Task: estimate the MACE-MPA-0 (machine-learned potential) result for HgCd4SeTe4 (No. 8).
Answer: V/N 35 Å^3/atom

Q: What does HSE06 give for Zn2SrP2 (No. 164)?
A: The V/N is 21 Å^3/atom.

Q: What does r2SCAN give for Sn2HgZnTl4S8 (No. 3)?
A: The V/N is 28 Å^3/atom.

Task: estimate the MACE-MPA-0 (machine-learned potential) result for RuInSn (P4/mbm).
Answer: V/N 20 Å^3/atom